First-principles data

Q: What does DFT (PBEsol) give for orthorhombic Hf₃WN₆ (Cmc2₁)?
A: The heat of formation is -1.39 eV/atom.

Task: estimate the hybrid DFT (HSE06) result for MnFe3Se4 (P-42m) (remark: doubtful).
Answer: heat of formation -0.71 eV/atom

Q: What does r2SCAN+rVV10 give for monoclinic HfPt₂Se₆ (C2/m)?
A: The heat of formation is -0.78 eV/atom.

Task: estimate the MS1 result for Ge7Si6C (R3m) (remark: doubtful: it includes the strain energy of another functional's geometry).
Answer: heat of formation 0.20 eV/atom

Q: What does SevenNet-0 (machine-learned potential) give for cubic TbRu₄Au (F-43m)?
A: The heat of formation is 0.06 eV/atom.

Task: estimate the PET-OMat-S (machine-learned potential) result for orthorhombic TiNi₃AlGa (Pmm2) (remark: doubtful).
Answer: heat of formation -0.47 eV/atom

Task: estimate the DFT (r2SCAN) result for monoclinic Sn₂P₃O₁₀ (Cm).
Answer: heat of formation -2.05 eV/atom

Q: What does DFT (PBEsol) give for monoclinic Ag₂HfS₂Se (C2/m)?
A: The heat of formation is -0.74 eV/atom.

Q: What does DFT (r2SCAN) give for trigonal NbPtSe₂Te₂ (P-3m1) (remark: doubtful: it includes the strain energy of another functional's geometry)?
A: The heat of formation is -0.48 eV/atom.

Task: estimate the MACE-MPA-0 (machine-learned potential) result for tetragonal PbMn₄Se₂Te₃ (I-4m2).
Answer: heat of formation -0.27 eV/atom

Task: estimate the PET-OMat-S (machine-learned potential) result for orthorhombic La₂PtAu (Pmc2₁).
Answer: heat of formation -1.01 eV/atom

Task: estimate the DFT (PBEsol) result for rhombohedral MgHg₂ZnTe₄ (R3m).
Answer: heat of formation -0.24 eV/atom